MoTaSe2S2 (P3m1, no. 156) (4:4 superlattice) was studied in PBE+D3(BJ), where its density equals 7.181 g/cm³, its mean distance to the nearest neighbour equals 2.498 Å, its lattice constant a equals 3.286 Å, its lattice constant c equals 24.67 Å, its mean distance from S to its 3 nearest neighbours equals 2.449 Å and its mean distance from Se to its 3 nearest neighbours equals 2.548 Å. Al2AsP (P-4m2, no. 115) (4:4 superlattice) was studied in PBEsol, where its volume equals 21.7 Å³ per atom. A 2D form of InGaSe2 (180°-twisted bilayer with Se in the hollow position) was studied in HSE06, where its calculated band gap equals 1.72 eV. Within r2SCAN, chalcopyrite AgInSe2 (I-42d) is found to have a formation energy of -0.53 eV per atom. In experiments on it, the formation enthalpy is -241.8 kJ/mol, or -0.6265 eV/atom. Ti2SiPb (Pmmm, no. 47) was studied in PBE (remark: doubtful: the cell's symmetry or starting geometry may have kept it from a lower structure), where its density of states within about 0.4 eV of the Fermi level equals 0.753 states/eV per atom. Within PBE+SOC, WGeSi (I4mm, no. 107) is found to have a density of states within about 0.4 eV of the Fermi level of 0.195 states/eV per atom. Within PBE, AlGaAsP (Pmm2, no. 25) (2:2 superlattice) is found to have a mean distance from Al to its 4 nearest neighbours of 2.446 Å. Within PBE, VWGe2Si2 (Cmmm, no. 65) is found to have a lattice constant a of 4.603 Å, a lattice constant b of 8.029 Å, a lattice constant c of 4.614 Å, a density of 8.495 g/cm³, a mean distance to the nearest neighbour of 2.614 Å and a mean distance from V to its 10 nearest neighbours of 2.655 Å. Within PBE, Nb3Ir (Pm-3n) is found to have a density of states within about 0.4 eV of the Fermi level of 0.753 states/eV per atom. Within PBEsol, SrS2 (I4/mmm) is found to have a formation energy of -1.34 eV per atom. Within PBE, SiGe (Pmma, no. 51) (2:2 superlattice) is found to have a bulk modulus of 75 GPa. Sc2TaNbAuAg (Cm) (2 + 2 superlattice) was studied in r2SCAN, where its density of states within about 0.4 eV of the Fermi level equals 0.672 states/eV per atom. Within vdW-DF-cx, LiInAu2B4C4 (P-3m1) (1 + 1 superlattice) is found to have a density of states within about 0.4 eV of the Fermi level of 0.300 states/eV per atom. Within AM05, Zn2SeTe (P-4m2, no. 115) is found to have a hole mass (harmonic mean over directions) of 0.191 m_e. Within MACE-MPA-0 (machine-learned potential), AgNi2Sn (Pmm2, no. 25) is found to have a formation energy of 0.01 eV per atom. Within WC, AlInGa2N2As2 (Pc) (2 + 2 superlattice) is found to have a volume of 17.7 Å³ per atom.